1. cyclo-C(CH2CH3)CH(O)CHCHCHCH_ads at the Ru(10-15) surface: rev-vdW-DF2 (remark: this method missed its lab check) E_form (ref. CH4(g), H2O(g), H2(g)) 5.47 eV